First-principles data

* β-gallia (space group C2/m, monoclinic), Al_Ga-Fe_Ga: PBE0 transition level above valence band (+1/0) 1.01 eV, transition level above valence band (0/-1) 4.15 eV